[CCSD(T)//ωB97X-D3(BJ)] the gas-phase dissociative electron attachment e⁻ + Nb(OEt)2 → Nb(OEt)⁻ + OEt (remark: not checked against measurements; a structure keeps a stray imaginary mode): 0 K thermochemical limit for the reaction = 4.55 eV
[CCSD(T)//ωB97X-D3(BJ)] gas-phase dissociative electron attachment e⁻ + ScCl2(NHtBu) → ScCl(NHtBu)⁻ (rearranged) + Cl (remark: not checked against measurements; spin-contaminated): 0 K thermochemical limit for the reaction = 4.25 eV
[PBE0-D3(BJ)//ωB97X-D3(BJ)] electron-impact ion-pair formation from gas-phase Y(NCO)3 yielding Y(NCO)2⁺ and NCO⁻ (remark: not checked against measurements): 0 K thermochemical limit for the reaction = 8.15 eV
[B2GP-PLYP-D3(BJ)//ωB97X-D3(BJ)] the gas-phase dissociative electron attachment e⁻ + Pd(OH)(hfac) → Pd(hfac) + OH⁻, hfac: hexafluoroacetylacetonato (remark: not checked against measurements): 0 K thermochemical limit for the reaction = 0.57 eV
[B2GP-PLYP-D3(BJ)//ωB97X-D3(BJ)] gas-phase dissociative ionization e⁻ + NbF5(NMe3) → NbF4(NMe3)⁺ + F + 2 e⁻ (remark: not checked against measurements): 0 K thermochemical limit for the reaction = 12.18 eV
[ωB97M-V//ωB97X-D3(BJ)] the gas-phase dissociative ionization e⁻ + GaMe(NMe2) → GaMe + NMe2⁺ (rearranged) + 2 e⁻ (remark: not checked against measurements): 0 K thermochemical limit for the reaction = 7.22 eV
[PBE0-D3(BJ)//ωB97X-D3(BJ)] gas-phase dissociative ionization e⁻ + SiEt(NMe2)3 → SiEt(NMe2)2 + NMe2⁺ (rearranged) + 2 e⁻ (remark: not checked against measurements): 0 K thermochemical limit for the reaction = 9.82 eV
[ωB97M-V//ωB97X-D3(BJ)] the gas-phase ion-pair formation e⁻ + Ru(vtms)(CO)3 → Ru(CO)3⁻ + SiMe3(vinyl)⁺ + e⁻, vtms: vinyltrimethylsilane (remark: not checked against measurements): 0 K thermochemical limit for the reaction = 9.24 eV
[r2SCAN-D4//ωB97X-D3(BJ)] the gas-phase dissociative electron attachment e⁻ + YPhCl2 → YCl2 + Ph⁻ (remark: not checked against measurements): 0 K thermochemical limit for the reaction = 2.40 eV
[CCSD(T)//ωB97X-D3(BJ)] the gas-phase dissociative ionization e⁻ + SbH2(OtBu) → SbH(OtBu)⁺ + H + 2 e⁻ (remark: not checked against measurements): 0 K thermochemical limit for the reaction = 10.07 eV
[r2SCAN-D4//ωB97X-D3(BJ)] gas-phase dissociative electron attachment e⁻ + ScH(tBu)2 → Sc(tBu)2⁻ + H (remark: not checked against measurements): 0 K thermochemical limit for the reaction = 2.48 eV
[B2GP-PLYP-D3(BJ)//ωB97X-D3(BJ)] the gas-phase dissociative ionization e⁻ + VCpF → VF + Cp⁺ + 2 e⁻ (remark: not checked against measurements): 0 K thermochemical limit for the reaction = 12.84 eV
[B2GP-PLYP-D3(BJ)//ωB97X-D3(BJ)] gas-phase dissociative electron attachment e⁻ + ZrCl4(NCMe) → ZrCl3(NCMe) + Cl⁻, NCMe: acetonitrile (remark: not checked against measurements): 0 K thermochemical limit for the reaction = 1.05 eV
[B2GP-PLYP-D3(BJ)//ωB97X-D3(BJ)] gas-phase ion-pair formation e⁻ + GaMe3(py) → GaMe3⁻ + pyridine⁺ + e⁻, py: pyridine (remark: not checked against measurements): 0 K thermochemical limit for the reaction = 10.16 eV
[B2GP-PLYP-D3(BJ)//ωB97X-D3(BJ)] gas-phase DEA of YCl3·py with loss of a neutral chlorine atom to give [YCl2·py]⁻, py: pyridine (remark: not checked against measurements): 0 K thermochemical limit for the reaction = 3.30 eV
[B2GP-PLYP-D3(BJ)//ωB97X-D3(BJ)] gas-phase dissociative ionization e⁻ + CoF(iPr-amd) → CoF⁺ + iPr-amd + 2 e⁻, iPr-amd: N,N'-diisopropylacetamidinato (remark: not checked against measurements): 0 K thermochemical limit for the reaction = 12.88 eV